First-principles data

formula, symmetry, case, functional, remark, mean Fermi velocity ⟨v_F⟩ [10⁵ m/s]
beta-cobalt aluminide, -, +0.75% uniaxial strain along [110], GGA-PBEsol, doubtful, 2.926
RuIrCuPt, P4mm, -, GGA-PBE, doubtful, 4.287